RPBE-D3//r2SCAN+rVV10 gives CoCp(CO)2 adsorbed on bare β-Ga2O3(010) (0.73 intact molecules per nm²) (remark: not checked against measurements; the surface is metastable, as it has a lower form; a bond of the surface opens) an adsorption energy (negative if bound) of -2.05 eV.
r2SCAN+rVV10 gives Si2Cl6 adsorbed on α-cristobalite SiO2(101) with 4.9 F per nm² (coverage 0.61 per nm², intact) (remark: not checked against measurements) an adsorption energy (negative if bound) of -0.49 eV.